When the band of the antisymmetric C-H stretch of CH3 bonded to Si (11 modes per cell) on amorphous SiO2 with 4.1 Si-CH3 per nm² (lateral cell size 1.5 nm²) is calculated with PBEsol (remark: not checked against measurements; one small patch, and a learned potential made the glass; rough, from few k-points), the IR band intensity per simulation cell (sum over both field directions parallel to the surface) is 44 km/mol.
When the band of the Ge-Si stretch of SiH3 bonded to Ge (one mode per cell) at the reacting site after the step SiH3CH3(g) → SiH3* + CH3* (at neighbouring atoms of two dimers in one row (bare Ge and bare Ge)) on otherwise H-covered Si(001)-2×1 (2.4 nm² cell) is calculated with rev-vdW-DF2 (remark: not checked against measurements; the product may have lower forms), the IR intensity per cell from the dynamic dipole normal to the surface is 0.0 km/mol.
When the band of the wag of CH2 bonded to C and N (2 modes per cell) at the reacting site after the step Hf(NEtMe)4 → Hf(NEtMe)3* + NEtMe* on pristine (0001) face of beta-Si3N4 (lateral cell size 1.5 nm²) is calculated with rev-vdW-DF2 (remark: not checked against measurements; the product may have lower forms), the IR intensity per cell from the dynamic dipole normal to the surface is 5.6 km/mol.